Computed values

Formula; System; Theory; Remark; Result
slab model of the orthorhombic Pbcn Hf₀.₅Zr₀.₅O₂ (111) surface (free-standing, 5 cation layers); orientation given for a 4.9 Å × 5.7 Å × 5.2 Å cell, alternating hafnium and zirconium planes, biaxial strain ε = -1.5%, bare surfaces; one-shot HSE06 on r²SCAN+rVV10 orbitals and geometries; "not checked against measurements; it may have no barrier to the lower form; only metastable"; "E_surf (mean of both faces, relative to the equally strained crystal) 1.44 J/m2; energy above the unstrained bulk P21/c phase 524.1 meV per cation"
free-standing (111) slab of polar orthorhombic (Pca21) HfO₂ with 10 cation layers; polar c axis, OH⁻ groups added to the positive face and H⁺ ions to the negative face, 1 of each per 45 Å² surface cell; r²SCAN+rVV10; not checked against measurements; "E_surf (mean of both faces, relative to the crystal and free H2O at 0 K) 1.28 J/m2; relative energy (references: bulk monoclinic P21/c and free H₂O, 0 K) 224.9 meV per cation; E(parent bulk) − E(monoclinic P21/c bulk) 44.8 meV per cation; total-energy change per pair of compensating surface charges, relative to the bare film, with H₂O consumed (negative if favored) -3.778 eV"